DFT results

crystal; case; theory; shortest bond from adsorbate C to surface Cu [Å]; largest change in C–H bond distance upon adsorption [Å]
CH2/Cu(111), clean surface; undissociated, 1.14 molecules/nm²; r2SCAN+rVV10; 1.96; 0.029